Simulation summary

Compound & Space group & System & measured & Functional & Remark & Result \\
\hline
triclinic Ge2 O1 S5 Sn1 & P1, no. 1 & - & - & DFT (r2SCAN) & - & E$_{mix}$ (ref. SnGe$_2$O$_6$ and SnGe$_2$S$_6$, both C2) 21.87 meV per atom \\
rhombohedral Ag1 Cu3 Mg2 & R$\bar{3}$m, no. 166 & - & - & PET-OMat-S (machine-learned potential) & - & bulk modulus 84 GPa \\
rhombohedral Bi1 Li6 Sb1 & R$\bar{3}$m, no. 166 & under -0.5% of biaxial strain in the (0001) plane ({111} on the underlying cubic axes) & - & vdW-DF & - & computed largest energy gap near the Fermi level 0.525 eV; computed energy separation between the highest filled and lowest empty states 0.525 eV \\
Hf2Zr4Ni3Pt3Ge6 & P-4m2 & - & - & DFT (LDA) & doubtful: it includes the strain energy of another functional's geometry & E$_{mix}$ (ref. Zr$_2$NiPtGe$_2$ and Hf$_2$NiPtGe$_2$, both P$\bar{4}$m2) 0.028 meV per atom \\
rhombohedral As1 S1 Sb1 Te2 & R3m, no. 160 & S-site Se, 1 in 7 & - & revTPSS & doubtful: it includes the strain energy of another functional's geometry & substitution energy E$_{sub}$ -0.15 eV \\
γ-Si3N4 & Fd-3m & neutral Si vacancy (4-fold site), 28-atom cell & undoped Si3N4 (c (cubic), Fd-3m): band gap = 4.8 eV & PBE0@PBE & doubtful: the cell, or its vacuum, may be too small for this result & computed largest energy gap near the Fermi level 2.710 eV; computed energy separation between the highest filled and lowest empty states 2.710 eV \\
FeB-type titanium monosilicide & - & (001) facet, 9.9 Å film & - & DFT (PBEsol) & - & D(E) averaged from about 0.2 eV below to about 0.2 eV above E$_F$ 0.815 states/eV per atom \\
face-centered cubic elemental ruthenium & - & (001) facet, 15.2 Å film & Ru (P63/mmc): work function = 5.52 eV ((001) face) & DFT (PBE) & - & electron work function 4.85 eV \\